Computed values

r2SCAN+U predicts that monoclinic Mg$_{3}$O$_{6}$Ti$_{2}$ (C2/m, No. 12) has a cell volume per atom of 10.1 A^3/atom.